1. As2 Na4 Zn1 in R-3m, -0.8% biaxial strain in the (0001) plane: HSE06 (remark: without LO-TO splitting) highest-frequency Γ mode without LO–TO splitting 328 1/cm
2. Ag2 Bi1 Te4 Y1 in P2/m: PBEsol (remark: without LO-TO splitting) highest-frequency Γ mode without LO–TO splitting 153 1/cm
3. Hf3 S3 Se1 Te2 in P31m: rVV10 single-crystal elastic constant C33 38.93 GPa, single-crystal elastic constant C44 9.61 GPa, Poisson's ratio (Hill) 0.239
4. BiCuOTe (bismuth copper oxytelluride) in P4/nmm: LAK (remark: doubtful: it includes the strain energy of another functional's geometry) ΔEf -0.60 eV per atom